{"compound": "InB3Sb2As2", "space_group": "Cm", "method": "DFT-HSE06", "calculated VBM–CBM gap [eV]": 0.0}
{"compound": "Na2SiN2", "space_group": "C2/m", "system": "in the Na2CN2 lattice", "method": "DFT (LDA)", "calculated VBM–CBM gap [eV]": 1.2}